Simulation summary

Crystal	System	Functional	Remark	d_min(C–Rh), adsorbate C to surface Rh [Å]	d_min(H–Rh), adsorbate H to surface Rh [Å]	Maximum C-H bond length within the adsorbate [Å]
CH3 adsorbed on Rh(211) precovered with 1.7 (Cp) per nm²	1.78 nm² cell	rev-vdW-DF2	the search may have missed a lower arrangement of the layer	2.10	1.93	1.15